Task: estimate the ωB97X-D3(BJ) result for the gas-phase ligand-exchange TS for MoO2F2 + SiH2I2 → MoO2FI + SiH2FI (singlet reaction channel).
Answer: Si-F distance (forming bond) 1.78 Å and Si-F Mayer bond order (forming bond) 0.63